Simulation summary

compound, symmetry, method, ΔH_f [eV/atom]
Ta2ZrMoP4, Pmm2, GGA-PBEsol, -1.01
TiWMoIr, F-43m, r²SCAN, -0.36